compound  system  functional  result
monoclinic (P21/c) ZrO2 with Ca on 3.12% of the cation sites and compensating vacancies on 1.56% of the O sites  clamped to the polar phase's (001) plane at -3% biaxial strain, in its own lowest orientation, one quasi-random Zr31CaO63 cell  r²SCAN+rVV10  mean net Bader charge of Ca 1.56 e; mean net Bader charge of Zr 2.67 e; mean net Bader charge of O -1.34 e
vacancy-compensated Ca-doped Pca2₁ HfO$_2$, Ca on 3.12% of cation sites and vacancies on 1.56% of O sites  (001) film, -1% biaxial strain, one Hf$_{31}$CaO$_{63}$ SQS  r²SCAN+rVV10  mean net Bader charge of Ca 1.57 e; mean net Bader charge of Hf 2.73 e; mean net Bader charge of O -1.37 e